First-principles data

- SrNbPSe2 in P4/mmm: HSE06 hybrid DFT (remark: doubtful: it includes the strain energy of another functional's geometry) formation energy from the elements -0.93 eV atom⁻¹
- HfWMn4 in P-3m1: MACE-MPA-0 (machine-learned potential) mean atomic volume 13.3 A^3/atom